Calculated properties

With HSE06 on r2SCAN geometries, we obtain for a Zn atom (bonded to 4 O at 1.93 to 2.02 Å) in low-density non-crystalline InGaZnO4 (mass density 5.53 g/cm³) (pristine structure from quench run 6) (remark: such values missed their lab check; a learned potential made the glass) a C_Q(⁶⁷Zn) of -27.6 MHz.

With ωB97X-D3(BJ), we obtain for gaseous TeH(SH)⁺ (doublet, cation of: hydrido(sulfanyl)tellurium) a harm. freq. (mode 1/6, ascending) of 402 1/cm, a harm. freq. (mode 2/6, ascending) of 446 1/cm, a harm. freq. (mode 3/6, ascending) of 628 1/cm, a harm. freq. (mode 4/6, ascending) of 900 1/cm, a harm. freq. (mode 5/6, ascending) of 2203 1/cm and a harm. freq. (mode 6/6, ascending) of 2713 1/cm.

Calculations on the reaction of H2O2 with Sc(OH)2(H2O)–OSc(OH)2(H2O) (model compound for Sc2O3) in water that cleaves the Sc–O linkage but not the reagent's O–O bond (3 additional explicit H₂O, etchant at 1 mol L⁻¹, path starting with binding of the new group at the metal center) with ωB97M-V/C-PCM//B3LYP-D4 (remark: this method missed its lab check; includes the metal's uptake of water; the metal may hold too few waters; forms with a further bridge, which can be much lower, were left out) yield a ΔGPC relative to isolated reactants (T = 25 °C) of -65.1 kJ mol⁻¹.

With hybrid DFT (HSE06), we obtain for an Al-on-Si substitution in β-Si3N4 (charge 0, spin 1/2, about Cs symmetry, nucleus: N with 3 Si at 1.74 to 1.76 Å, 2.82 Å from the atom with the most spin, mean of 2 alike) a ¹⁴N HFC principal value Aii (lowest in magnitude) of 1.05 MHz, an intermediate-magnitude principal value of the ¹⁴N hyperfine tensor of 1.06 MHz, an A(¹⁴N) principal value (largest in magnitude) of 19.7 MHz and a core polarisation term of the ¹⁴N isotropic HFCC of -6.08 MHz.

Calculations on gaseous GeCl3(SMe) (name: trichloro(methanethiolato)germane) with ωB97M-V//ωB97X-D3(BJ) yield a ΔE for cation relaxation from the neutral equilibrium structure of -0.40 eV and an energy of the optimised anion relative to the vertically formed anion of -1.31 eV.

With r2SCAN-D4//ωB97X-D3(BJ), we obtain for the gas-phase electron-impact dissociative ionization TaF2(OH) + e⁻ → OH⁺ + TaF2 + 2e⁻ (remark: not checked against measurements; a ground state's spin is unsure) a thermochemical onset at 0 K of 18.36 eV.

Calculations on wurtzite ZnO doped with 25% Ca on the cation sites (fully relaxed Zn36Ca12O48 supercell, one special quasi-random structure) with DFT (LDA) (remark: not checked against measurements) yield a static relative permittivity εr normal to c at constant strain of 8.59 and a static dielectric constant along c at fixed strain of 10.50.

Calculations on the (110) surface of SiC [F-43m] (18.5 Å slab, relaxed in the 1×1 cell, cut between atomic planes 1.54 Å apart, with Si and C outermost on both sides, for the outermost C atom) with DFT (r2SCAN) yield an outward displacement from the ideal bulk position of -0.01 Å, an in-plane displacement from the bulk position of 0.04 Å, a Bader effective charge Q of -2.63 e and a minimum C-Si distance of 1.771 Å.

Calculations on one Ne atom in amorphous silicon oxycarbide with 9% C and no H (modelled as Si42C10O64) (at one cell's bottleneck, in a ring of 9 Si and 9 O atoms, centred 2.44 Å from the nearest atom of the undisturbed glass, closest contact Ne to O 2.49 Å) with transition-state theory on r2SCAN+rVV10 (remark: not checked against measurements; the glass is a bond-switching model; uncertain by an order of magnitude or more; a real film may be far more permeable) yield a log10 P at 25 °C for that cell (dilute-gas permeability P in mol/(m·s·Pa)) of -14.5, a log10 P at 200 °C for that cell (dilute-gas permeability P in mol/(m·s·Pa)) of -14.2, a log10 P at 400 °C for that cell (dilute-gas permeability P in mol/(m·s·Pa)) of -14.0 and a log10 P at 900 °C for that cell (dilute-gas permeability P in mol/(m·s·Pa)) of -13.7.

Calculations on boron-doped Al0.67Sc0.33N, hexagonal BN-like polymorph with planarity enforced, 8.33% cation-site doping (epitaxial constraint: wurtzite-phase (0001), biaxial strain +1%, single quasirandom configuration, Al28Sc16B4N48) with HSE06 on r2SCAN+rVV10 geometries (remark: not checked against measurements) yield a valence-band edge referenced to that of the wurtzite film, with anion-site alignment of 0.61 eV and a conduction-band edge referenced to that of the wurtzite film, with anion-site alignment of -0.27 eV.

With DFT (LDA), we obtain for zinc blende GaN with Zr on 12.5% of the cation sites and compensating vacancies on 4.17% of the cation sites (stress-free, one quasi-random Ga40Zr6N48 cell) (remark: the same calculation in HSE06 missed its lab check) a calculated E_gap (counting any defect levels) of 1.48 eV.

With B2GP-PLYP-D3(BJ)//ωB97X-D3(BJ), we obtain for the gas-phase dissociative electron attachment e⁻ + CrO2Br2 → CrO2Br + Br⁻ (remark: not checked against measurements; the double hybrid and the other functionals disagree; spin-contaminated) a thermochemical onset at 0 K of 0.61 eV.

Calculations on the reactant complex of the gas-phase oxidative addition MoCp(CO)(NO) + HCl → MoHCpCl(CO)(NO) (calculated as a singlet) with r2SCAN-D4//ωB97X-D3(BJ) (ωB97X-V for some structures) (remark: not checked against measurements) yield a H − H(separated reactants) at 298 K of -74.2 kJ mol⁻¹.

Calculations on Si–Si bond rupture in aqueous medium with HF2⁻ as the etching species (silicon represented by the cluster SiH(SiH3)2–SiH3) (3 additional explicit water molecules, 1 M etchant, associative mechanism) with LC-ωPBE-D3(BJ)/SMD//B3LYP-D4 (remark: this method missed its lab check; the change with temperature is unreliable) yield a log10 k (Eyring, per bond, k in s⁻¹, 80 °C, 1 M etchant) of -7.2.

With harmonic transition-state theory on RPBE//rev-vdW-DF2, we obtain for the bond scission of adsorbed Al(CH3O)(CH3)2 that gives Al(CH3)2* and CH3O* on the Al-terminated (110) surface of Al3Ta a 200 °C forward rate constant, log10(k/s⁻¹) of 4.7, a 300 °C forward rate constant, log10(k/s⁻¹) of 6.1, a 400 °C forward rate constant, log10(k/s⁻¹) of 7.0, a log₁₀(k_−1/s⁻¹), reverse step, per site with θ = 1 for each reacting adsorbate, T = 300 °C of 9.6 and a log10 of the reactive sticking coefficient at 300 °C of -4.6.

Calculations on a free-standing ZrO2 slab (parent phase: polar orthorhombic Pca21, orientation: (101), cation layers: 8) (polar axis ∥ c, biaxial strain ε = -1.5%, 1 × (OH⁻ on the +P face, H⁺ on the −P face) added per 36 Å² surface cell) with one-shot HSE06 on r2SCAN+rVV10 orbitals and geometries (remark: this method missed its lab check; sensitive to the arrangement of H; the k-mesh can miss a band edge) yield an ionisation energy from the bulk band edge (polarisation's positive face) of 7.01 eV and an ionization energy from the bulk VBM at the negative polar surface of 7.04 eV.

Calculations on interstitial Al in TiTaN2 [I41/amd] (an ordered alloy) with RPBE on r2SCAN geometries (remark: not checked against measurements) yield an impurity formation energy of Al with μ_Al = E_bulk(Al) of 7.65 eV.

With transition-state theory on PBE0-D3(BJ) on r2SCAN+rVV10 geometries, we obtain for one Xe atom in amorphous SiO2 of low density (remark: not checked against measurements; the glass is a bond-switching model; uncertain by an order of magnitude or more; a real film may be far more permeable; in some cells the top is approximate, as no saddle converged) a log₁₀[P/(mol m⁻¹ s⁻¹ Pa⁻¹)] for the dilute gas at 200 °C, 5-cell median of -18.4, a log₁₀[P/(mol m⁻¹ s⁻¹ Pa⁻¹)] for the dilute gas at 400 °C, 5-cell median of -17.2 and a log₁₀[P/(mol m⁻¹ s⁻¹ Pa⁻¹)] for the dilute gas at 900 °C, 5-cell median of -15.8.

Calculations on the Si atom adsorbed on the Si-terminated (110) surface of Pt2Si (space group I4/mmm) (without reconstruction, thermodynamically most stable termination) with DFT-PBEsol (remark: the same calculation in r2SCAN missed its lab check on pure metals' adatoms) yield a migration energy Em for motion along [-110] of 0.20 eV, an activation energy for diffusion along [-110] (formation + migration), stoichiometric crystal at 300 °C of 1.84 eV, a diffusion barrier Em perpendicular to [-110] of 0.21 eV and a total activation energy of diffusion (E_form + E_mig), direction perpendicular to [-110], stoichiometric crystal at 300 °C of 1.85 eV.

With optB86b-vdW on r2SCAN geometries, we obtain for Au diffusing by the vacancy mechanism in TaC [Fm-3m] (substituting for C, as a complex with a vacant C site) (remark: not checked against measurements) an Eb(solute–vacancy), with Eb > 0 for attraction of 0.12 eV.

With RPBE//rev-vdW-DF2, we obtain for the reaction CH2NC* → CH2* + CN* on Co/Si-terminated CoSi(100) an Ea from the adsorbed reactant of 1.01 eV.

With DFT (r2SCAN), we obtain for the S-for-Al substitution at the Σ11 (113) symmetric [1-10] tilt GB in Al3Sc (L1_2) (solute replacing Al at 1.4 Å from the GB plane, coverage of 1 atom per 1.11 nm²) (remark: not checked against measurements) a segregation energy E_seg (zero: solute substituting in bulk Al3Sc, negative: bound) of -0.86 eV.

Calculations on a Sb-on-S substitution in molybdenite (MoS2) [P63/mmc] with r2SCAN+rVV10 yield a Q_Bader(Sb), q = -1 of 0.14 e.

Calculations on neutral aqueous hydrolysis of the Si-O bond in the HSQ model cluster SiH2(OSiH3)-OSiH3 (associative reaction in pure water with 3 more waters included explicitly) with PBE0-D3(BJ)/SMD//B3LYP-D4 (remark: this method missed its lab check; in ωB97M-V/SMD it lies below a neighboring minimum, so is no barrier from that side) yield a Gibbs free energy of TS3 (Si-O bond cleavage and H transfer) relative to the separated reactants at 25 °C of 62.2 kJ mol⁻¹.